Computed values

DFT (r2SCAN) gives tetragonal CuMnNNi₂ (P4/mmm, no. 123) (remark: not the ground state) an atomic volume of 10.8 Å³/atom.